Computed values

According to HSE06 ΔSCF on r²SCAN geometries, an O(N)-O(N) pair in c-boron nitride (charge 0, atom: O with 3 B at 1.47 to 1.49 Å, part of the defect) (remark: such values missed their lab check) has an O 1s core-level binding energy shift relative to substitutional O on the N site in charge state +1 of -2.19 eV. According to r²SCAN+rVV10, pseudomorphic Pt on bare ZrN(100) (remark: this method missed its lab check on wetting) has an incremental formation energy per atom of layer 3 vs. unstrained bulk metal of -0.01 eV. According to PBE0-D3(BJ) on r²SCAN+rVV10 geometries, one N2 molecule in amorphous carbon-doped silicon oxide (SiCOH) with a methyl/Si molar ratio of unity (represented by Si22C22O33H66) (at one cell's bottleneck, centred 1.54 Å from the nearest atom of the undisturbed glass, closest contact N to H 2.46 Å) (remark: not checked against measurements; the glass is a bond-switching model; the gas only turns or shifts at the saddle; the top is approximate, as no saddle converged) has a permeation barrier (highest point on the lowest-barrier path through the glass, relative to the free gas) of 0.47 eV and an E_TS − E_min for diffusion (TS: highest point of the easiest path through the glass, min: lowest-energy site) of 0.62 eV. At the r²SCAN+rVV10 level, the reaction O-[C3H9Si]* + Ru(EtCp)2 → O-Ru(EtCp)* + [C3H9Si]EtCp (Ru(EtCp)2 = bis(ethylcyclopentadienyl)ruthenium) at a full inhibitor layer of (dimethylamino)trimethylsilane (bound by SiMe3(NMe2) + H* → SiC3H9* + C2H7N; 0.7 per nm²) on methylated amorphous SiO2 (a model of SiOCH), with 2.8 Si-CH3 and 1.4 OH per nm² (1.45 nm² cell) (remark: not checked against measurements; a higher saddle may lie on the way; from a constrained structure, not a true saddle; one patch of a glass that a learned potential made; the slab may have a lower form) shows an E_TS − E(separated reactants) of 3.09 eV and an activation barrier from the adsorbed state of 3.81 eV.